compound & space group & system & method & remark & DOS within ~0.4 eV of E$_{F}$ [states/eV per atom] \\
\hline
Pt$_{2}$B & P6$_{3}$/mmc & substitutional magnesium on the platinum site (MgPt), 1 in 16 & MS0 & - & 0.416 \\
BaPdP & P-6m2 & neutral Pd vacancy, 24-atom cell & DFT-PBEsol & doubtful & 0.620 \\
HfZrBi & Pnma & substitutional lead on the bismuth site (PbBi), 1 in 8 & optB88-vdW & - & 0.835 \\
RhAuCu$_{14}$ & Amm2 & neutral copper vacancy defect (VCu) (site 7 of 7), 48-atom cell & vdW-DF-C09 & - & 0.391 \\